compound & system & theory & remark & result \\
\hline
otherwise adsorbate-free Si(001)(2×1) whose topmost atomic layer is Ge & reaction SbH* → Sb* + H* (decomposition of an adsorbed fragment; the group's H moves to a surface Ge atom that is two bonds from its site) bridging the two atoms of one dimer (Ge and Ge), periodic cell with a 2.36 nm² cross section & HSE06-D3(BJ)//r2SCAN+rVV10 & its k-points omit Γ, so the gap may be too wide & calculated E$_{gap}$ (thin slab, incl. surface states, before reaction) 1.04 eV; vacuum-aligned highest occupied eigenvalue of the initial slab -5.18 eV; position of the initial slab's lowest empty electronic state relative to E$_{vac}$ -4.13 eV; calculated thin-slab E$_{g}$ at the TS including surface states 0.58 eV \\
β-Si$_{3}$N$_{4}$(0001) with Cl and NH coverages of 6.0 and 6.0 nm⁻² & etch step (*N)2(*NH)SiCl + H2O(g) → (*N)2SiCl(OH)···*NH2 (H2O adding across the Si-N back bond (to *NH)), periodic slab with a lateral area of 1.50 nm² & HSE06-D3(BJ)//r2SCAN+rVV10 & one edge is a state of the slab's back & calculated electronic gap of the starting thin slab model, counting surface states 4.97 eV; pre-reaction highest occupied energy level of the slab with respect to vacuum -7.06 eV; lowest unoccupied orbital energy of the initial slab on the absolute vacuum scale -2.09 eV; calculated E$_{g}$ of the thin slab at the TS, surface states included 4.97 eV \\
(2×1)-reconstructed Si(001) slab with the remaining surface sites capped by Cl atoms & reaction Si3H8(g) → Si3H7* + H* (dissociative adsorption) at the two atoms of one dimer (bare Si and bare Si), periodic cell with a 2.36 nm² cross section & HSE06-D3(BJ)//r2SCAN+rVV10 & its k-points omit Γ, so the gap may be too wide & calculated E$_{gap}$ (thin slab, incl. surface states, before reaction) 1.56 eV; vacuum-aligned highest occupied eigenvalue of the initial slab -6.31 eV; position of the initial slab's lowest empty electronic state relative to E$_{vac}$ -4.75 eV; calculated thin-slab E$_{g}$ at the TS including surface states 1.80 eV; calculated electronic gap of the thin slab model with its surface states after reaction and before any product desorbs 2.30 eV \\
hydrogen-passivated Ge(100)-2×1 surface with one hydrogen atom on each dimer atom & etch step (*Ge)2(*GeH)GeH + NF2(g) → (*Ge)2(*GeH)Ge• + NHF2(g) (NF2• taking H), periodic slab with a lateral area of 1.28 nm² & HSE06-D3(BJ)//r2SCAN+rVV10 & its k-points omit Γ, so the gap may be too wide & calculated electronic gap of the starting thin slab model, counting surface states 1.74 eV; pre-reaction highest occupied energy level of the slab with respect to vacuum -5.11 eV; lowest unoccupied orbital energy of the initial slab on the absolute vacuum scale -3.36 eV; calculated E$_{g}$ of the thin slab at the TS, surface states included 1.07 eV; calculated electronic gap of the thin product slab (surface states included, no gas-phase products present) 1.10 eV; vacuum-referenced energy of the slab's highest occupied state after reaction and desorption of any volatile product -5.12 eV \\
hydroxylated monoclinic HfO2(-111), with 2.3 terminal OH and 2.3 bridging OH per nm² & reaction OH* + EtOH → OEt* + H2O (surface group's replacement), 1.31 nm² cell & HSE06-D3(BJ)//r2SCAN+rVV10 & - & calculated E$_{gap}$ (thin slab, incl. surface states, before reaction) 5.93 eV; vacuum-aligned highest occupied eigenvalue of the initial slab -7.75 eV; position of the initial slab's lowest empty electronic state relative to E$_{vac}$ -1.82 eV; calculated final-state band gap E$_{g}$ of the thin slab (with surface states, without any gas-phase product) 5.46 eV; vacuum-referenced highest occupied level of the reacted slab once any volatile product has desorbed -7.01 eV; slab ε$_{LUMO}$ referenced to the vacuum level (after the step, any evolved gas removed) -1.55 eV \\
α-cristobalite SiO2(101) with 4.9 single silanols per nm² & reaction O-AlMeCl* + H → O-AlCl* + CH4 (ligand's removal by a hydrogen atom; following O-H* + AlMe2Cl → O-AlMeCl* + CH4; the grafted Al is bonded to one O and one OH of the surface), 1.63 nm² cell & r2SCAN+rVV10 & - & calculated E$_{gap}$ (thin slab, incl. surface states, before reaction) 5.51 eV; calculated thin-slab E$_{g}$ at the TS including surface states 1.68 eV; calculated final-state band gap E$_{g}$ of the thin slab (with surface states, without any gas-phase product) 2.30 eV \\
clean GaP(110) & etch step *PH2 + *PH → *P + PH3(g) (PH3 forming from PH2 and a neighbouring PH; once the site has reacted with 3 HCl), periodic slab with a lateral area of 1.25 nm² & HSE06-D3(BJ)//r2SCAN+rVV10 & its k-points omit Γ, so the gap may be too wide; the product's form varies between like surfaces & calculated electronic gap of the thin product slab (surface states included, no gas-phase products present) 2.21 eV; vacuum-referenced energy of the slab's highest occupied state after reaction and desorption of any volatile product -6.96 eV; position of the slab's lowest empty electronic level after the step and loss of any gaseous product (vacuum level set to zero) -4.74 eV \\
strained H:Si(001)-2×1 (ε$_{∥}$ = −3.0%) & neutral N atom on Si's site, periodic cell with a 2.22 nm² cross section & HSE06-D3(BJ)//r2SCAN+rVV10 & includes a rearrangement of the surface; its k-points omit Γ, so the gap may be too wide & calculated gap of the thin slab with its surface states (with N in the ninth atomic layer) 1.09 eV; highest occupied level of the slab (with N in the ninth atomic layer, relative to vacuum) -4.88 eV; lowest unoccupied level of the slab (with N in the ninth atomic layer, relative to vacuum) -3.79 eV \\
a-Ta$_{2}$O$_{5}$ (4.7 OH/nm²) & reaction O-AlMe2* + H2O → O-AlMe(OH)* + CH4 (co-reactant's ligand exchange; following O-H* + AlMe3 → O-AlMe2* + CH4; the grafted Al is bonded to one O and one OH of the surface), periodic cell with a 1.27 nm² cross section & HSE06-D3(BJ)//r2SCAN+rVV10 & one patch of a glass that a learned potential made & calculated E$_{gap}$ (thin slab, incl. surface states, before reaction) 3.36 eV; vacuum-aligned highest occupied eigenvalue of the initial slab -6.61 eV; position of the initial slab's lowest empty electronic state relative to E$_{vac}$ -3.25 eV; calculated final-state band gap E$_{g}$ of the thin slab (with surface states, without any gas-phase product) 3.95 eV; vacuum-referenced highest occupied level of the reacted slab once any volatile product has desorbed -6.81 eV; slab ε$_{LUMO}$ referenced to the vacuum level (after the step, any evolved gas removed) -2.86 eV \\
(10$\bar{1}$0) face of GaN with one F adsorbed on each topmost Ga site and one H on each topmost N site & etch step *NH + HI(g) → I (on 1 Ga) + *NH-H (HI splitting its H-I bond), periodic slab with a lateral area of 0.99 nm² & HSE06-D3(BJ)//r2SCAN+rVV10 & - & calculated electronic gap of the starting thin slab model, counting surface states 3.85 eV; pre-reaction highest occupied energy level of the slab with respect to vacuum -8.71 eV; lowest unoccupied orbital energy of the initial slab on the absolute vacuum scale -4.86 eV; calculated E$_{g}$ of the thin slab at the TS, surface states included 2.85 eV; calculated post-reaction thin-slab bandgap (products adsorbed, surface states included) 3.32 eV \\
bare rutile GeO2(110) & etch step *Ge + *OH + HCl(g) → *Ge-Cl + H2O(g) (HCl turning OH into H2O; once the site has reacted with 1 HCl), 1.07 nm² cell & HSE06-D3(BJ)//r2SCAN+rVV10 & sensitive to the slab's thickness & calculated electronic gap of the starting thin slab model, counting surface states 3.54 eV; pre-reaction highest occupied energy level of the slab with respect to vacuum -9.05 eV; lowest unoccupied orbital energy of the initial slab on the absolute vacuum scale -5.51 eV; calculated E$_{g}$ of the thin slab at the TS, surface states included 3.57 eV; calculated electronic gap of the thin product slab (surface states included, no gas-phase products present) 3.26 eV; vacuum-referenced energy of the slab's highest occupied state after reaction and desorption of any volatile product -9.29 eV \\
H-capped 4H-SiC(11$\bar{2}$0) & neutral Ga atom on Si's site, periodic cell with a 1.07 nm² cross section & HSE06-D3(BJ)//r2SCAN+rVV10 & its k-points omit Γ, so the gap may be too wide & calculated gap between the highest occupied and lowest unoccupied slab levels, Ga in the top atomic layer 0.80 eV; top of the occupied states of the slab with Ga in the surface atomic layer, relative to vacuum -5.87 eV; slab LUMO energy with Ga in the top atomic layer, vacuum-referenced -5.07 eV; calculated gap of the thin slab with its surface states (with Ga in the top atomic layer, without that site's H) 3.53 eV; highest occupied level of the slab (with Ga in the top atomic layer, without that site's H, relative to vacuum) -5.68 eV; lowest unoccupied level of the slab (with Ga in the top atomic layer, without that site's H, relative to vacuum) -2.15 eV \\
unterminated a-Al$_{2}$O$_{3}$ slab & etch step CCl4(g) → CCl3 (near the surface, with no covalent bond to it) + Cl (on 1 Al), with the surface's Al-O formed, where the CCl3 is held as a cation (CCl4 breaking its C-Cl bond), periodic slab with a lateral area of 1.11 nm² & HSE06-D3(BJ)//r2SCAN+rVV10 & one patch of a glass that a learned potential made & calculated electronic gap of the starting thin slab model, counting surface states 5.36 eV; pre-reaction highest occupied energy level of the slab with respect to vacuum -8.05 eV; lowest unoccupied orbital energy of the initial slab on the absolute vacuum scale -2.69 eV; calculated E$_{g}$ of the thin slab at the TS, surface states included 2.36 eV; calculated post-reaction thin-slab bandgap (products adsorbed, surface states included) 1.83 eV \\
bare AlAs (110) surface & reaction SbH3(g) → SbH2* + H* (dissociative adsorption; SbH2 goes to the Al atom and H to the As atom) at two bonded surface atoms (bare Al and bare As), periodic cell with a 1.36 nm² cross section & HSE06-D3(BJ)//r2SCAN+rVV10 & its k-points omit Γ, so the gap may be too wide & calculated E$_{gap}$ (thin slab, incl. surface states, before reaction) 2.20 eV; vacuum-aligned highest occupied eigenvalue of the initial slab -6.00 eV; position of the initial slab's lowest empty electronic state relative to E$_{vac}$ -3.80 eV; calculated thin-slab E$_{g}$ at the TS including surface states 2.10 eV; calculated electronic gap of the thin slab model with its surface states after reaction and before any product desorbs 2.22 eV \\
otherwise adsorbate-free AlN(11$\bar{2}$0) & reaction H2O(g) + H* → OH* + H2(g) (exchange with a surface group; the molecule's H atom bonds to the surface group's H atom, and the rest of the molecule stays on the surface) at a surface Al atom, periodic cell with a 1.07 nm² cross section & HSE06-D3(BJ)//r2SCAN+rVV10 & its k-points omit Γ, so the gap may be too wide & calculated E$_{gap}$ (thin slab, incl. surface states, before reaction) 4.17 eV; vacuum-aligned highest occupied eigenvalue of the initial slab -6.23 eV; position of the initial slab's lowest empty electronic state relative to E$_{vac}$ -2.06 eV; calculated final-state band gap E$_{g}$ of the thin slab (with surface states, without any gas-phase product) 3.65 eV; vacuum-referenced highest occupied level of the reacted slab once any volatile product has desorbed -6.19 eV; slab ε$_{LUMO}$ referenced to the vacuum level (after the step, any evolved gas removed) -2.53 eV \\
hydrogen-terminated Si(111) surface & reaction Cl(g) + H* → HCl(g) (abstraction by a radical) at a surface Si atom, periodic cell with a 1.15 nm² cross section & HSE06-D3(BJ)//r2SCAN+rVV10 & a state is metallic, and so sensitive to the k-mesh; its electronic state is in doubt; its k-points omit Γ, so the gap may be too wide; other bonds change too & calculated thin-slab E$_{g}$ at the TS including surface states 0.28 eV \\
hydroxylated monoclinic ZrO$_{2}$(001) with 7.5 bridging OH per nm² & etch step HCl(g) → Cl (on 1 Zr) + H (on 1 O) (HCl splitting its H-Cl bond, starting over Zr and O), periodic slab with a lateral area of 1.07 nm² & r2SCAN+rVV10 & - & calculated electronic gap of the starting thin slab model, counting surface states 4.39 eV; calculated post-reaction thin-slab bandgap (products adsorbed, surface states included) 4.17 eV \\
4H-SiC(000-1), with one H on each top C atom & etch step (*Si)3CH + H(g) → (*Si)2CH2 + *Si• (H• breaking the C-Si back bond, from the C side), 0.98 nm² cell & HSE06-D3(BJ)//r2SCAN+rVV10 & on the hexagonally stacked one of this polytype's two terraces & calculated electronic gap of the starting thin slab model, counting surface states 3.52 eV; pre-reaction highest occupied energy level of the slab with respect to vacuum -4.48 eV; lowest unoccupied orbital energy of the initial slab on the absolute vacuum scale -0.96 eV; calculated E$_{g}$ of the thin slab at the TS, surface states included 1.03 eV; calculated post-reaction thin-slab bandgap (products adsorbed, surface states included) 1.64 eV \\
bare InP (110) surface & reaction SiH4(g) → SiH3* + H* (dissociative adsorption; SiH3 goes to the P atom and H to the In atom) at two top atoms that face each other across a trough (bare In and bare P), periodic cell with a 1.47 nm² cross section & HSE06-D3(BJ)//r2SCAN+rVV10 & its k-points omit Γ, so the gap may be too wide & calculated E$_{gap}$ (thin slab, incl. surface states, before reaction) 2.37 eV; vacuum-aligned highest occupied eigenvalue of the initial slab -5.83 eV; position of the initial slab's lowest empty electronic state relative to E$_{vac}$ -3.46 eV; calculated thin-slab E$_{g}$ at the TS including surface states 2.37 eV; calculated electronic gap of the thin slab model with its surface states after reaction and before any product desorbs 2.33 eV \\
unterminated amorphous InGaZnO$_{4}$ & reaction WF6 → WF5* + F* (dissociative adsorption), periodic cell with a 1.16 nm² cross section & HSE06-D3(BJ)//r2SCAN+rVV10 & one patch of a glass that a learned potential made & calculated E$_{gap}$ (thin slab, incl. surface states, before reaction) 2.99 eV; vacuum-aligned highest occupied eigenvalue of the initial slab -8.02 eV; position of the initial slab's lowest empty electronic state relative to E$_{vac}$ -5.03 eV \\
H-capped 4H-SiC(11$\bar{2}$0) & neutral As atom on Si's site, periodic cell with a 1.07 nm² cross section & r2SCAN+rVV10 & its k-points omit Γ, so the gap may be too wide & calculated gap of the thin slab with its surface states (with As in the third atomic layer) 0.10 eV; calculated gap of the thin slab with its surface states (with As in the fourth atomic layer) 0.10 eV \\